1. Al(100) (Fm-3m)/TaAs2(20-1) (C2/m): r²SCAN+rVV10 interfacial work of separation 1.92 J/m², shortest nearest-neighbour distance across the interface 2.42 Å, contact potential difference Φ(Al) − Φ(TaAs2) -0.886 eV
2. R-3m RbTmS2(10-14) on P3221 SiO2(10-10): r²SCAN+rVV10 with HSE06 band edges (remark: 4f levels left out) valence-band edge of RbTmS2 above that of SiO2 4.47 eV, conduction-band edge of RbTmS2 above that of SiO2 -0.209 eV
3. TiRu(100) (Pm-3m)/Sr2PdO3(001) (Immm): r²SCAN+rVV10 shortest nearest-neighbour distance across the interface 1.75 Å, interface dipole barrier 1.26 eV
4. Ti3Al(0001) (P63/mmc) on an InGaAs2(100) (P-4m2) [zincblende (110)] substrate: r²SCAN+rVV10 with HSE06 band edges (remark: this method failed a lab check: a barrier's change between two metals on one substrate) electron injection barrier -0.195 eV, hole injection barrier 0.754 eV
5. CsAgO(101) (I4/m)/CsHgF3(110) (Pm-3m): r²SCAN+rVV10 with HSE06 band edges valence-band edge of CsAgO above that of CsHgF3 1.42 eV, conduction-band edge of CsAgO above that of CsHgF3 1.82 eV
6. Y8CN3 in R-3m: r2SCAN meta-GGA ΔHf -1.03 eV per atom
7. Pnma YScO3(100) on Fd-3m Ge(110), fit 2: r²SCAN+rVV10 interfacial work of separation 1.37 J/m², shortest nearest-neighbour distance across the interface 1.92 Å, interface dipole barrier -1.42 eV
8. Xe(100) (Fm-3m)/GaAs(110) (F-43m): r²SCAN+rVV10 interfacial work of separation 0.119 J/m², shortest nearest-neighbour distance across the interface 4.07 Å, interface dipole barrier -0.132 eV
9. MoTe2(001) (P21/m)/Cu(110) (Fm-3m): r²SCAN+rVV10 interfacial work of separation 1.28 J/m², shortest nearest-neighbour distance across the interface 2.57 Å, contact potential difference Φ(MoTe2) − Φ(Cu) 0.197 eV
10. ZrS3(001) (P21/m)/CuGaS2(110) (I-42d): r²SCAN+rVV10 interfacial work of separation 0.314 J/m², shortest nearest-neighbour distance across the interface 2.37 Å, interface dipole barrier -0.626 eV
11. Ta2C(0001) (P-3m1) on a Zr2N2S(0001) (P63/mmc) substrate: r²SCAN+rVV10 with HSE06 band edges (remark: this method failed a lab check: a barrier's change between two metals on one substrate) electron injection barrier -0.259 eV, hole injection barrier 1.69 eV
12. Ti3Al(0001) (P63/mmc) on a LaOF(100) (P4/nmm) substrate, coincidence cell 2: r²SCAN+rVV10 with HSE06 band edges (remark: this method failed a lab check: a barrier's change between two metals on one substrate) electron injection barrier 1.95 eV, hole injection barrier 4.44 eV
13. Fm-3m CdF2(110) on P63mc AlN(11-20): r²SCAN+rVV10 with HSE06 band edges valence-band edge of CdF2 above that of AlN -2.22 eV, conduction-band edge of CdF2 above that of AlN -2.64 eV
14. P63/mmc Zr(0001) on R-3m Ba3V2O8(0001): r²SCAN+rVV10 (remark: this method failed a lab check: work of separation) interfacial work of separation 1.23 J/m²
15. Ca2Al2O5(010) (Ima2)/BaTe(100) (Fm-3m): r²SCAN+rVV10 with HSE06 band edges valence-band edge of Ca2Al2O5 above that of BaTe -1.96 eV, conduction-band edge of Ca2Al2O5 above that of BaTe 1.28 eV
16. 2D heterostructure GaS/WTeSe: r²SCAN+rVV10 with HSE06 band edges (remark: this method failed a lab check: barrier for holes) valence-band edge of WTeSe above that of GaS 1.43 eV
17. CdS(10-10) (P63mc)/GaAs(111)B (F-43m): r²SCAN+rVV10 interfacial work of separation 1.05 J/m², shortest nearest-neighbour distance across the interface 2.23 Å, interface dipole barrier 0.890 eV
18. ZrO2–Y3Mo interface: r2SCAN meta-GGA (remark: a learned potential made the glass) separated-electrode WF 3.11 eV
19. R3m RbIO3(11-20) on Fm-3m BaSe(100): r²SCAN+rVV10 with HSE06 band edges valence-band edge of RbIO3 above that of BaSe -1.74 eV, conduction-band edge of RbIO3 above that of BaSe -0.820 eV
20. monolayer HfS2 on NiSi2(110): r²SCAN+rVV10 with HSE06 band edges (remark: this method failed a lab check: a barrier's change between two contacts, against spectra) electron injection barrier 0.339 eV, hole injection barrier 1.71 eV
21. Sr3V2O8(01-12) (R-3m)/Si(100) (Fd-3m), coincidence cell 2: r²SCAN+rVV10 interfacial work of separation 0.989 J/m², shortest nearest-neighbour distance across the interface 1.70 Å, interface dipole barrier -2.05 eV
22. Mg3ZnTe4 in P-43m: G0W0@r²SCAN (with r²SCAN's spin-orbit coupling added) computed lowest direct G₀W₀ quasiparticle gap including SOC 3.18 eV, computed G0W0+SOC direct–fundamental gap difference 0.00 eV
23. CdS(10-10) (P63mc)/BaTe3(100) (P-421m): r²SCAN+rVV10 interfacial work of separation 0.314 J/m², shortest nearest-neighbour distance across the interface 2.79 Å, interface dipole barrier 0.273 eV
24. SrBi2Ta2O9(100) (Cmc21)/CaO(100) (Fm-3m): r²SCAN+rVV10 interfacial work of separation 1.22 J/m², shortest nearest-neighbour distance across the interface 2.18 Å, interface dipole barrier 2.13 eV